First-principles data

orthorhombic TiPd4Pt (Cmmm)
functional: r2SCAN meta-GGA
shear modulus: 78.3 GPa
Young's modulus: 208 GPa
Poisson ratio: 0.33
density: 12.4 g/cm³
hydrostatic bulk modulus: 200 GPa
universal anisotropy index: 0.64

TaIr2 (Cmmm)
functional: r2SCAN meta-GGA
shear modulus: 150 GPa
Young's modulus: 390 GPa
Poisson ratio: 0.30
density: 20.6 g/cm³
hydrostatic bulk modulus: 324 GPa
universal anisotropy index: 0.76

rhombohedral BaHf4S8 (R-3m)
functional: r²SCAN+rVV10
shear modulus: 28.7 GPa
Young's modulus: 71.1 GPa
Poisson ratio: 0.24
density: 5.44 g/cm³
hydrostatic bulk modulus: 41.3 GPa
universal anisotropy index: 1.9

FeZn4 (I4/m)
functional: r2SCAN meta-GGA
shear modulus: 36.8 GPa
Young's modulus: 99.2 GPa
Poisson ratio: 0.35
density: 7.87 g/cm³
hydrostatic bulk modulus: 109 GPa
universal anisotropy index: 4.5